Computed values

[RPBE] (532)[1̄11] symmetric tilt boundary (Σ19) in a bcc molybdenum bicrystal (remark: not checked against measurements): ideal work of separation = 4.03 J m-2
[RPBE] the fcc Ir(111) / 12.1 Cl atoms per nm² / fcc Ir(111) junction, listed from the bottom up, close-packed rows parallel, the two leads twinned (remark: the same calculation in r2SCAN missed its lab check; an idealized interface; a small or negative work is unsure): work of separation for the easiest cleavage plane = 0.00 J m-2